DFT results

DFT (PBEsol) predicts that the (11-20) surface of NaYTl2Cl6 (R-3) (7.5 Å film) has an electron affinity of 2.8 eV. r2SCAN meta-GGA predicts that the Y_La defect in orthorhombic perovskite GaLaO3 (x_Y = 12.5%) has a calculated widest gap near the Fermi level of 4.418 eV and a calculated gap between filled and empty levels of 4.418 eV. When undoped GaLaO3 (orthorhombic perovskite, Pnma) is measured, the band gap is 4.4 eV. OFR2 gives the P_S defect (site 2 of 2) in Pt3S2Se2Te2 (P3m1) (sublattice concentration 1/8) (remark: doubtful: it includes the strain energy of another functional's geometry) a substitution energy of 0.0 eV. DD-r²SCANH gives the As_O defect in Cs3TeO4F (P-43m) (sublattice concentration 1/16) a calculated gap between filled and empty levels of 2.133 eV, a net spin moment of the cell of 1 μB and a largest spin moment on one atom of 0.412 μB. DFT (PBEsol) gives a neutral V vacancy in V6CrGe (Pm-3) (32-atom cell, from the pure elements) a formation energy of 3.1 eV. DFT (PBEsol) predicts that Mg4SiGeSe8 (F-43m) has a formation energy of -0.8 eV per atom. rev-vdW-DF2 gives a (100) film of SnLaO (thickness t ≈ 10 Å (ordered-cell indices)) a work function of 2.8 eV. r2SCAN meta-GGA predicts that ZnCu3Ca2(10-10) surface (P63/mmc) (4.6 Å thick) has a work function of 2.6 eV.